Simulation summary

According to HSE06, the Ba–Ba complex (Ba_Hf–Ba_Hf) in monoclinic hafnium(IV) oxide (most favourable atomic arrangement for each defect charge) (remark: not checked against measurements) has a lowest principal value of the force dipole tensor at defect charge q = -4, Fermi level at the top of the valence band (positive when it dilates the crystal) of 10.8 eV, a median eigenvalue of Pij for q = -4 and EF = Ev (positive = lattice expansion) of 44.5 eV and a largest eigenvalue of the defect force-dipole tensor at charge -4, with the Fermi level at the valence band edge (positive when the defect expands the lattice) of 50.6 eV.